formula	space group	method	remark	E_form [eV atom⁻¹]
WNb2S6	P-6m2	BEEF-vdW	-	-1.0
BaNiSe3	P63/mmc	LDA	doubtful: it includes the strain energy of another functional's geometry	-0.9